argutite (germanium dioxide), gold incorporated on the germanium sublattice, Q = -1, S = 1, pseudo-D2h symmetry; r2SCAN on HSE06 geometries; total spin-up minus spin-down population of the Au atoms 1.00 electrons; total spin-up minus spin-down population of the Ge atoms 0.04 electrons; total spin-up minus spin-down population of the O atoms 0.96 electrons
diamond (carbon), gold substitutional, charge state +1, S = 1, approximately C_3v symmetry; r2SCAN on HSE06 geometries; total spin-up minus spin-down population of the Au atoms 0.37 electrons; total spin-up minus spin-down population of the C atoms 1.63 electrons